alpha-CdSO4 (space group Pmn21), (100) surface, 13.2 Å film by MACE-MPA-0 (machine-learned potential) → surface energy γ 0.37 J/m²
GeHfSiO6 (space group P2) by GGA-PBEsol → ρ 3.778 g/cm^3, mean nearest-neighbour distance 1.706 Å, unit cell dimension a 5.356 Å, b 6.134 Å, lattice constant c 5.649 Å, conventional-cell β 117.3 degrees
CaAsTe3 (space group R-3), sheet, 3 layers by PBE+D3(BJ) → electron affinity χ 4.81 eV
Ta3Ge2Si4 (space group C222), (001) face, 20.0 Å film by LDA → near-Fermi-level density of states (DOS, window half-width ≈ 0.2 eV) 0.561 states/eV per atom